rev-vdW-DF2 predicts that H<sub>2</sub>* + F* → HF* + H* on Mo(321) (10.8 F/nm² precoverage) (simulation cell of 1.11 nm² in the surface plane) has a H-H distance in the transition state (breaking bond) of 1.04 Å, a H-F distance in the transition state (forming bond) of 1.18 Å, a magnitude of the transition state's imaginary frequency (rigid slab) of 654 cm-1, a net Bader charge on the adsorbate in the transition state of -0.63 e and a zero-point correction to the forward barrier of -0.01 eV.